Simulation summary

1. HgSO4 in F-43m: r²SCAN+rVV10 average electron effective mass 0.48 mₑ
2. Be2Cd2Se3Te in P3m1: DFT-PBEsol average electron effective mass 0.13 mₑ
3. HfSn<sub>3</sub>O<sub>8</sub> in #21, -0.75% biaxial strain in the (001) plane: DFT-PBEsol average electron effective mass 0.32 mₑ
4. alpha-Si<sub>3</sub>N<sub>4</sub>, -0.5% biaxial strain in the (0001) plane: DFT-PBEsol average electron effective mass 0.70 mₑ [expt.: Si3N4 (amorphous): electron mass = 0.5 m_e (film, approximate value)]
5. Na<sub>2</sub>ZnSiO<sub>4</sub> in #7: DFT (r2SCAN) average electron effective mass 0.43 mₑ
6. Al2InGaS6 in P-6m2: DFT-PBE (remark: doubtful: the gap is so narrow that the bands may be inverted) average electron effective mass 0.07 mₑ
7. kyanite (Al<sub>2</sub>SiO<sub>5</sub>), +2% uniaxial strain along [001]: DFT-PBE average electron effective mass 0.40 mₑ
8. CdP<sub>2</sub> in #98, +1.5% shear strain between [110] and [001]: DFT (r2SCAN) average electron effective mass 0.31 mₑ